{"compound": "TiZr2HfSi4", "space_group": "Pm, #6", "method": "PET-OMat-S (machine-learned potential)", "remark": "without LO-TO splitting", "maximum zone-center phonon frequency (no LO-TO splitting) [1/cm]": 401}